First-principles data

We ran HSE06 on Lu₁₀CuAu (I4/mmm) and found that its density of states N(E) averaged over approximately E_F ± 0.4 eV is 1.002 states/eV per atom.

When Sr₃Al₂Se₆ (I4/mmm) is calculated with HSE06, the density of states N(E) averaged over approximately E_F ± 0.4 eV is 0.059 states/eV per atom.